* Cu2ZnI4 (space group I-42m, tetragonal), neutral I on the Cu site (I_Cu), 35-atom cell, from the pure elements: r²SCAN+D3(BJ)-ATM defect formation energy 1.3 eV